Calculated properties

In4GaBi [Immm]
functional: r²SCAN
distance between nearest gallium atoms: 2.53 Å
nearest-neighbour bond length d(In–Ga): 2.88 Å
nearest-neighbour bond length d(In–Bi): 3.21 Å

triclinic NaMnGe2Cl8 [P-1, #2]
functional: r²SCAN+U+rVV10
nearest-neighbour bond length d(Mn–Cl): 2.29 Å
nearest-neighbour bond length d(Ge–Cl): 2.30 Å
nearest-neighbour bond length d(Na–Cl): 2.73 Å

BaYGa [P4/nmm]
functional: r²SCAN
nearest-neighbour bond length d(Y–Ga): 2.99 Å
nearest-neighbour bond length d(Ba–Ga): 3.32 Å

tetragonal intermetallic Ca2Ir3PdSn4 [P-4m2, #115]
functional: r²SCAN
nearest-neighbour bond length d(Ir–Sn): 2.59 Å
nearest-neighbour bond length d(Pd–Sn): 2.64 Å
nearest-neighbour bond length d(Ca–Sn): 3.41 Å

Sc12InAl3 [P4/mmm]
functional: r²SCAN
nearest-neighbour bond length d(Sc–Al): 3.13 Å
distance between nearest scandium atoms: 3.13 Å
nearest-neighbour bond length d(Sc–In): 3.16 Å

PbHgPaBr6 [P-31c]
functional: r²SCAN+rVV10
nearest-neighbour bond length d(Pa–Br): 2.81 Å
nearest-neighbour bond length d(Pb–Br): 3.02 Å
nearest-neighbour bond length d(Hg–Br): 3.47 Å

Ni3Sb [Pmmn]
functional: r²SCAN
distance between nearest nickel atoms: 2.55 Å
nearest-neighbour bond length d(Ni–Sb): 2.58 Å

trigonal cesium silver magnesium bromide Cs3AgMg2Br9 [P-3m1, #164]
functional: r²SCAN+rVV10
nearest-neighbour bond length d(Mg–Br): 2.66 Å
nearest-neighbour bond length d(Ag–Br): 2.73 Å
nearest-neighbour bond length d(Cs–Br): 3.77 Å

orthorhombic In4Cl3F [Pmn21, #31]
functional: r²SCAN+rVV10
nearest-neighbour bond length d(In–F): 2.28 Å
nearest-neighbour bond length d(In–Cl): 2.72 Å

tetragonal barium zinc gallium silicide Ba2ZnGa4Si3 [P-4m2, #115]
functional: r²SCAN
nearest-neighbour bond length d(Ga–Si): 2.57 Å
nearest-neighbour bond length d(Zn–Ga): 2.63 Å
nearest-neighbour bond length d(Ba–Zn): 3.39 Å

RbNaReH9 [Pnma]
functional: r²SCAN
nearest-neighbour bond length d(Re–H): 1.66 Å
nearest-neighbour bond length d(Na–H): 2.41 Å
nearest-neighbour bond length d(Rb–H): 2.87 Å

CsGdZnPo3 [Cmcm]
functional: r²SCAN+rVV10
nearest-neighbour bond length d(Zn–Po): 2.73 Å
nearest-neighbour bond length d(Gd–Po): 3.16 Å
nearest-neighbour bond length d(Cs–Po): 3.87 Å

tetragonal ordered Zr2Ga2.5Al0.5 [P4/m, #83]
functional: r²SCAN
distance between nearest gallium atoms: 2.72 Å
nearest-neighbour bond length d(Zr–Ga): 2.74 Å
nearest-neighbour bond length d(Ga–Al): 2.86 Å

monoclinic potassium thallium uranium telluride KTl2UTe4 [P2/m, #10]
functional: r²SCAN+rVV10
nearest-neighbour bond length d(U–Te): 3.00 Å
nearest-neighbour bond length d(Tl–Te): 3.22 Å
nearest-neighbour bond length d(K–Te): 3.39 Å

orthorhombic titanium iron silicide Ti8FeSi2 [Immm, #71]
functional: r²SCAN
nearest-neighbour bond length d(Ti–Fe): 2.36 Å
nearest-neighbour bond length d(Ti–Si): 2.70 Å
distance between nearest titanium atoms: 2.75 Å

La12MgFe6 [Im-3]
functional: r²SCAN
distance between nearest iron atoms: 2.23 Å
nearest-neighbour bond length d(La–Fe): 2.87 Å
nearest-neighbour bond length d(La–Mg): 3.73 Å

Y2Fe3Al9 [C2/c]
functional: r²SCAN
nearest-neighbour bond length d(Fe–Al): 2.50 Å
nearest-neighbour bond length d(Y–Al): 3.01 Å

rhombohedral barium hexafluoroplatinate(IV) [R-3, #148]
functional: r²SCAN
nearest-neighbour bond length d(Pt–F): 1.95 Å
nearest-neighbour bond length d(Ba–F): 2.81 Å

orthorhombic Pr4N2Te3 [Pnma, #62]
functional: r²SCAN+rVV10
nearest-neighbour bond length d(Pr–N): 2.32 Å
nearest-neighbour bond length d(Pr–Te): 3.12 Å

KPaUO6 [Imma]
functional: r²SCAN
nearest-neighbour bond length d(U–O): 2.06 Å
nearest-neighbour bond length d(Pa–O): 2.14 Å
nearest-neighbour bond length d(K–O): 2.80 Å

tetragonal tantalum silicide Ta3Si [P42/n, #86]
functional: r²SCAN
nearest-neighbour bond length d(Ta–Si): 2.57 Å

rhombohedral intermetallic LiCa2Rh3 [R-3m, #166]
functional: r²SCAN
distance between nearest rhodium atoms: 2.66 Å
nearest-neighbour bond length d(Li–Rh): 2.67 Å
nearest-neighbour bond length d(Ca–Rh): 3.09 Å

La2FePdGe4 [Amm2]
functional: r²SCAN
nearest-neighbour bond length d(Fe–Ge): 2.39 Å
nearest-neighbour bond length d(Pd–Ge): 2.47 Å
nearest-neighbour bond length d(La–Ge): 3.22 Å

η-Mo3Fe3N [Fd-3m]
functional: r²SCAN
nearest-neighbour bond length d(Mo–N): 2.11 Å
distance between nearest iron atoms: 2.41 Å

tetragonal intermetallic Co2PdPt [P4/nmm, #129]
functional: r²SCAN
distance between nearest cobalt atoms: 2.44 Å
nearest-neighbour bond length d(Co–Pd): 2.62 Å
nearest-neighbour bond length d(Co–Pt): 2.65 Å

monoclinic barium tantalum nitride BaTa2N4 [Cc, #9]
functional: r²SCAN
nearest-neighbour bond length d(Ta–N): 1.91 Å
nearest-neighbour bond length d(Ba–N): 2.68 Å

tetragonal intermetallic SrAu2ZnIn [I-4m2, #119]
functional: r²SCAN
nearest-neighbour bond length d(Au–In): 2.74 Å
nearest-neighbour bond length d(Au–Zn): 2.74 Å
nearest-neighbour bond length d(Sr–Au): 3.37 Å

orthorhombic yttrium cobalt germanide Y3Co6Ge5 [Pmmn, #59]
functional: r²SCAN
distance between nearest cobalt atoms: 2.33 Å
nearest-neighbour bond length d(Co–Ge): 2.36 Å
nearest-neighbour bond length d(Y–Ge): 2.95 Å

PtAu [R-3m]
functional: r²SCAN
distance between nearest platinum atoms: 2.80 Å
distance between nearest gold atoms: 2.83 Å

orthorhombic intermetallic Nb12ZnIn3 [Pmmm, #47]
functional: r²SCAN
distance between nearest niobium atoms: 2.52 Å
nearest-neighbour bond length d(Nb–Zn): 2.87 Å
nearest-neighbour bond length d(Nb–In): 2.93 Å

orthorhombic titanium indium germanide Ti6InGe [Amm2, #38]
functional: r²SCAN
distance between nearest titanium atoms: 2.74 Å
nearest-neighbour bond length d(Ti–Ge): 2.81 Å
nearest-neighbour bond length d(Ti–In): 2.83 Å

NiAs-type vanadium phosphide
functional: r²SCAN
nearest-neighbour bond length d(V–P): 2.42 Å